crystal & space group & case & functional & remark & result \\
\hline
intermetallic Zr2Ag3 & P4/nmm, no. 129 & - & r2SCAN & - & lattice parameter a 3.515 Å; lattice constant c 15.64 Å; ρ_calc 8.700 g/cm³; average nearest-neighbor distance 2.897 Å; shortest interatomic distance 2.853 Å \\
pentavanadium octasulfide & C2/m, no. 12 & La dopant on a vanadium site (site 3 of 3), substituted fraction x = 1/10 & PBEsol & doubtful: it relaxed to a cell whose proportions differ from the given one's by over 8% & average DOS within approximately ±0.4 eV of the Fermi level 0.663 states/eV per atom; spin polarization near EF 14.37 %; total spin magnetic moment of the cell 1.909 Bohr magnetons; maximum local spin moment 1.454 Bohr magnetons \\
MgAg2GeTe4 & I-42m, no. 121 & - & SevenNet-l3i5 (machine-learned potential) & - & V/N 33.0 Å³ per atom \\
TaGeSb (100) surface & P4/nmm, no. 129 & t_film = 7.4 Å & r2SCAN & - & vacuum work function 4.46 eV \\
SrO2 & C2/c & (010) surface, 3.8 Å film & HSE06 & - & surface energy per unit area 0.76 J/m2 \\
Al8PAs7 & R3 & - & HSE06 & - & computed maximum bandgap in the neighbourhood of the Fermi energy 1.093 eV; computed energy separation between the highest filled and lowest empty states 1.093 eV \\
ordered Hf0.25Zr0.75 & Pmm2, no. 25 & neutral Zr vacancy (site 3 of 3), hafnium-rich, 32 atoms/cell & PBEsol & - & E_f 2.25 eV \\
beryllium mercury sulfide BeHgS2 & Pna2_1, no. 33 & (100) facet, t_film = 12.8 Å & HSE12s & - & electron affinity χ 3.89 eV \\